DFT results

At the transition-state theory on ωB97M-V//r2SCAN+rVV10 level, the reaction C8H17S* + H* → OctSH at a full inhibitor layer of 1-octanethiol (bound by OctSH + OH* → C8H17S* + H2O; 4.2 per nm²) on amorphous HfO2 with 6.7 OH per nm² (1.19 nm² cell) (remark: r2SCAN+rVV10 missed its lab check on layers' densities and losses; one patch of a glass that a learned potential made) shows an Arrhenius activation energy Ea,f of the forward step, T = 250 °C of 0.63 eV, a 250 °C rate constant in the forward direction, as log10(k/s⁻¹) of 7.4, a log10 of the reverse rate constant in s⁻¹ at 250 °C of 3.7, an Ea for desorption of the gaseous product (Arrhenius, 250 °C) of 1.62 eV and a lg(k_des/s⁻¹) for gaseous product desorption, T = 250 °C of 4.4.